Simulation summary

We ran BEEF-vdW on rescaled rev-vdW-DF2 geometries on Zn-doped Rh(111) (one substitutional dopant, site 4.3 Å below the surface) (remark: the same calculation in rev-vdW-DF2 missed its lab check on pure metals) and found that its formation energy of substitutional Zn on the Rh site (referenced to the elemental solids) is -0.33 eV.
We ran BEEF-vdW on rescaled rev-vdW-DF2 geometries on a single I-for-Si substitution in the terminating Si plane of NbSi₂(101̄2) (structural relaxation displaces iodine from the site) (remark: the same calculation in rev-vdW-DF2 missed its lab check on pure metals) and found that its substitution energy of I for Si (I referenced to gas-phase HI minus ½ H₂, Si to solid Si) is -1.14 eV and its segregation energy relative to the equivalent site 4.1 Å below the surface (negative if this site is favored) is -4.51 eV.
We ran BEEF-vdW on rescaled rev-vdW-DF2 geometries on a single S-for-Si substitution 4.9 Å under the mixed Ni–Si termination of NiSi(111) (c > a > b cell setting) (remark: the same calculation in rev-vdW-DF2 missed its lab check on pure metals) and found that its substitutional formation energy E_f (μ_S from gaseous H₂S minus H₂, μ_Si from bulk solid Si) is 1.08 eV.
We ran r2SCAN+rVV10 on rescaled rev-vdW-DF2 geometries on silicon replacing one host atom in the outermost plane of the ruthenium (101̄0) surface (remark: the same calculation in rev-vdW-DF2 missed its lab check on pure metals) and found that its formation energy of substitutional Si on the Ru site (referenced to the elemental solids) is -2.12 eV and its segregation energy relative to the equivalent site 4.6 Å below the surface (negative if this site is favored) is -1.76 eV.
We ran BEEF-vdW on rescaled rev-vdW-DF2 geometries on B-doped Cu(110) (one substitutional dopant, site 3.7 Å below the surface) (remark: the same calculation in rev-vdW-DF2 missed its lab check on pure metals; a whole plane shifted sideways, so it may depend on the slab's size) and found that its substitutional impurity formation energy (μ_B set by gaseous BH₃ minus 3/2 H₂, μ_Cu by bulk solid Cu) is 0.99 eV.
We ran r2SCAN+rVV10 on rescaled rev-vdW-DF2 geometries on Ga-doped Mo(111) (one substitutional dopant, site 0.7 Å below the surface) (remark: the same calculation in rev-vdW-DF2 missed its lab check on pure metals) and found that its substitutional impurity formation energy (μ_Ga set by gaseous GaH₃ minus 3/2 H₂, μ_Mo by bulk solid Mo) is -2.45 eV and its segregation energy relative to the equivalent site 5.2 Å below the surface (negative if this site is favored) is -1.19 eV.
When Si-terminated MnP-type RhSi(011) with In substituted for one Rh atom 3.3 Å below the surface (c > a > b cell setting) is calculated with BEEF-vdW on rescaled rev-vdW-DF2 geometries (remark: the same calculation in rev-vdW-DF2 missed its lab check on pure metals; a whole plane shifted sideways, so it may depend on the slab's size), the substitutional impurity formation energy (μ_In set by gaseous InH₃ minus 3/2 H₂, μ_Rh by bulk solid Rh) is 0.80 eV.
When substitutional Sn at the Mo site 3.1 Å below the Si-terminated (112) surface of tetragonal MoSi₂ is calculated with rev-vdW-DF2 (remark: this method missed its lab check on pure metals; metastable, as a structure with a displaced host atom lies lower), the Sn-for-Mo substitution energy vs. α-Sn(s) and Mo(s) is 4.09 eV and the segregation energy relative to the equivalent site 5.0 Å below the surface (negative if this site is favored) is -0.75 eV.
When one Pt-for-Si substitution 0.5 Å deep in tetragonal WSi₂(112) with Si termination is calculated with BEEF-vdW on rescaled rev-vdW-DF2 geometries (remark: the same calculation in rev-vdW-DF2 missed its lab check on pure metals), the formation energy of substitutional Pt on the Si site (referenced to the elemental solids) is -0.55 eV and the segregation energy relative to the equivalent site 4.4 Å below the surface (negative if this site is favored) is -2.55 eV.
When Cl in place of one Si atom in the top plane of the Si-terminated C49-TiSi2(021) surface (axes a < c < b, Cl relaxes off the site) is calculated with RPBE on rescaled rev-vdW-DF2 geometries (remark: the same calculation in rev-vdW-DF2 missed its lab check on pure metals; the real surface would probably be partly covered by its own adatoms), the substitution energy of Cl for Si (Cl referenced to gas-phase HCl minus ½ H₂, Si to solid Si) is -1.10 eV and the segregation energy relative to the equivalent site 5.4 Å below the surface (negative if this site is favored) is -4.30 eV.
We ran BEEF-vdW on rescaled rev-vdW-DF2 geometries on Ni-terminated δ-Ni₂Si(100) with Br substituted for one Si atom 0.6 Å below the surface (lattice constants ordered b < a < c, bromine displaced from the site upon relaxation) (remark: the same calculation in rev-vdW-DF2 missed its lab check on pure metals; the clean slab may be magnetic) and found that its substitution energy of Br for Si (Br referenced to gas-phase HBr minus ½ H₂, Si to solid Si) is 0.29 eV.
We ran rev-vdW-DF2 on one Sn atom filling a single Ru vacancy 4.3 Å beneath the Al-terminated (100) facet of RuAl (remark: this method missed its lab check on pure metals) and found that its Sn-for-Ru substitution energy vs. α-Sn(s) and Ru(s) is 1.22 eV.
We ran PBEsol on r2SCAN geometries on Mg substituting for Ta in amorphous TaC (sample mean, one value per site) (remark: not checked against measurements; a learned potential made the glass) and found that its formation energy of the substitutional atom, bulk Mg and Ta references is 1.69 eV.
We ran RPBE on rescaled rev-vdW-DF2 geometries on Zr in place of one Ir atom 2.3 Å below the Al/Ir-terminated IrAl(110) surface (remark: the same calculation in rev-vdW-DF2 missed its lab check on pure metals) and found that its formation energy of substitutional Zr on the Ir site (referenced to the elemental solids) is 0.75 eV and its segregation energy relative to the equivalent site 4.4 Å below the surface (negative if this site is favored) is -1.35 eV.
We ran RPBE on rescaled rev-vdW-DF2 geometries on W in place of one Ni atom 0.2 Å below the Al/Ni-terminated NiAl(110) surface (remark: the same calculation in rev-vdW-DF2 missed its lab check on pure metals) and found that its E_f(W_Ni) vs. solid W and FM bulk Ni is 2.40 eV and its segregation energy relative to the equivalent site 4.2 Å below the surface (negative if this site is favored) is 0.07 eV.
When ruthenium replacing one host atom in the outermost plane of the palladium (100) surface is calculated with r2SCAN+rVV10 on rescaled rev-vdW-DF2 geometries (remark: the same calculation in rev-vdW-DF2 missed its lab check on pure metals; magnetic, but relaxed without spin), the formation energy of substitutional Ru on the Pd site (referenced to the elemental solids) is 1.13 eV and the segregation energy relative to the equivalent site 3.9 Å below the surface (negative if this site is favored) is 0.65 eV.
When substitutional F at the Ru site 2.2 Å below the Ru/Si-terminated (110) surface of CsCl-type RuSi (structural relaxation displaces fluorine from the site) is calculated with RPBE on rescaled rev-vdW-DF2 geometries (remark: the same calculation in rev-vdW-DF2 missed its lab check on pure metals; metastable, as the impurity lies over 1 eV lower away from the site), the substitution energy of F for Ru (F referenced to gas-phase HF minus ½ H₂, Ru to solid Ru) is 3.90 eV and the segregation energy relative to the equivalent site 4.2 Å below the surface (negative if this site is favored) is -0.53 eV.
When Co-doped Ir(111) (one substitutional dopant, site 4.4 Å below the surface) is calculated with RPBE on rescaled rev-vdW-DF2 geometries (remark: the same calculation in rev-vdW-DF2 missed its lab check on pure metals), the ΔE_subst with ferromagnetic Co(s) as source and Ir(s) as sink is 0.15 eV.
When a single C-for-Sc substitution 2.6 Å under the mixed Al–Sc termination of Al₃Sc(111) (structural relaxation displaces carbon from the site) is calculated with BEEF-vdW on rescaled rev-vdW-DF2 geometries (remark: the same calculation in rev-vdW-DF2 missed its lab check on pure metals), the ΔE_f(C_Sc) vs. CH₄(g) − 2 H₂(g) and solid Sc is 4.35 eV and the segregation energy relative to the equivalent site 4.9 Å below the surface (negative if this site is favored) is -0.40 eV.
When Ag substituting for one Al atom at a depth of 2.2 Å in Al/Rh-terminated RhAl(110) is calculated with RPBE on rescaled rev-vdW-DF2 geometries (remark: the same calculation in rev-vdW-DF2 missed its lab check on pure metals), the formation energy of substitutional Ag on the Al site (referenced to the elemental solids) is 2.96 eV and the segregation energy relative to the equivalent site 4.3 Å below the surface (negative if this site is favored) is 0.22 eV.
We ran RPBE on rescaled rev-vdW-DF2 geometries on Ga in place of one Si atom 4.4 Å below the Co/Si-terminated CoSi(100) surface (remark: the same calculation in rev-vdW-DF2 missed its lab check on pure metals; the clean slab may be magnetic) and found that its substitutional impurity formation energy (μ_Ga set by gaseous GaH₃ minus 3/2 H₂, μ_Si by bulk solid Si) is -0.36 eV.
When Sn substituting for one Si atom at a depth of 3.0 Å in Si-terminated NiSi₂(111) is calculated with r2SCAN+rVV10 on rescaled rev-vdW-DF2 geometries (remark: the same calculation in rev-vdW-DF2 missed its lab check on pure metals), the Sn-for-Si substitution energy vs. α-Sn(s) and Si(s) is 1.34 eV and the segregation energy relative to the equivalent site 4.6 Å below the surface (negative if this site is favored) is -0.06 eV.
When substitutional Si on the Ta site 3.3 Å below the N-terminated ε-TaN(101̄1) surface is calculated with rev-vdW-DF2 (remark: this method missed its lab check on pure metals), the formation energy of substitutional Si on the Ta site (referenced to the elemental solids) is 2.60 eV.
When a single Pt-for-Co substitution 2.1 Å under the mixed Al–Co termination of CoAl(110) is calculated with r2SCAN+rVV10 on rescaled rev-vdW-DF2 geometries (remark: the same calculation in rev-vdW-DF2 missed its lab check on pure metals; the slab may have a lower magnetic state), the E_f(Pt_Co) vs. solid Pt and FM bulk Co is -1.00 eV and the segregation energy relative to the equivalent site 4.1 Å below the surface (negative if this site is favored) is -0.27 eV.
We ran rev-vdW-DF2 on one Ni atom filling a single Si vacancy 2.1 Å beneath the Sc-terminated (010) facet of ScSi (axes c < a < b) (remark: this method missed its lab check on pure metals) and found that its ΔE_subst with ferromagnetic Ni(s) as source and Si(s) as sink is 0.64 eV.
We ran RPBE on rescaled rev-vdW-DF2 geometries on Ge substituting for one Si atom at a depth of 4.5 Å in Si-terminated IrSi(011) (c > a > b cell setting) (remark: the same calculation in rev-vdW-DF2 missed its lab check on pure metals) and found that its formation energy of substitutional Ge on the Si site (referenced to the elemental solids) is 0.85 eV.
When In substituting for one Si atom at a depth of 4.2 Å in Si-terminated TaSi₂(101̄2) is calculated with RPBE on rescaled rev-vdW-DF2 geometries (remark: the same calculation in rev-vdW-DF2 missed its lab check on pure metals), the substitutional impurity formation energy (μ_In set by gaseous InH₃ minus 3/2 H₂, μ_Si by bulk solid Si) is 0.40 eV.
When one Ti atom filling a single Mo vacancy 1.5 Å beneath the Si-terminated (110) facet of Mo₃Si is calculated with rev-vdW-DF2 (remark: this method missed its lab check on pure metals), the formation energy of substitutional Ti on the Mo site (referenced to the elemental solids) is -0.82 eV and the segregation energy relative to the equivalent site 4.1 Å below the surface (negative if this site is favored) is 0.03 eV.
We ran RPBE on rescaled rev-vdW-DF2 geometries on a single Br-for-Al substitution in the terminating Al plane of Al₃Ta(110) (structural relaxation displaces bromine from the site) (remark: the same calculation in rev-vdW-DF2 missed its lab check on pure metals) and found that its substitution energy of Br for Al (Br referenced to gas-phase HBr minus ½ H₂, Al to solid Al) is 0.02 eV and its segregation energy relative to the equivalent site 5.3 Å below the surface (negative if this site is favored) is -4.27 eV.
We ran PBEsol on r2SCAN geometries on Ag on Ta's site in amorphous Ta75Si25 (mean over sites) (remark: not checked against measurements; a learned potential made the glass) and found that its formation energy of the substitutional atom, bulk Ag and Ta references is 1.06 eV.